Computed values

1. elementary step MoO2F* + * → MoO2* + F* on Mo(111): harmonic transition-state theory on r2SCAN+rVV10//rev-vdW-DF2 (remark: the same calculation in rev-vdW-DF2 missed its lab check on barriers; the saddle has no imaginary mode on a rigid slab) decadic logarithm of the forward rate coefficient in s⁻¹ at 200 °C 9.0, decadic logarithm of the forward rate coefficient in s⁻¹ at 300 °C 9.7, decadic logarithm of the forward rate coefficient in s⁻¹ at 400 °C 10.3, 300 °C reverse rate constant per site at unit coverages, log10(k/s⁻¹) 12.1
2. elementary step CCO* + * → C2* + O* on Ru(0001): harmonic transition-state theory on r2SCAN+rVV10//rev-vdW-DF2 (remark: the same calculation in rev-vdW-DF2 missed its lab check on barriers) decadic logarithm of the forward rate coefficient in s⁻¹ at 200 °C -8.2, decadic logarithm of the forward rate coefficient in s⁻¹ at 300 °C -4.7, decadic logarithm of the forward rate coefficient in s⁻¹ at 400 °C -2.3, 300 °C reverse rate constant per site at unit coverages, log10(k/s⁻¹) -7.3
3. elementary step CH2CO* + * → CH2C* + O* on Rh(111): harmonic transition-state theory on optB88-vdW//rev-vdW-DF2 (remark: the same calculation in rev-vdW-DF2 missed its lab check on barriers) decadic logarithm of the forward rate coefficient in s⁻¹ at 200 °C -1.0, decadic logarithm of the forward rate coefficient in s⁻¹ at 300 °C 1.4, decadic logarithm of the forward rate coefficient in s⁻¹ at 400 °C 3.1, 300 °C reverse rate constant per site at unit coverages, log10(k/s⁻¹) -0.8, common logarithm of the reaction probability per molecule striking the surface from the gas at 300 °C -1.9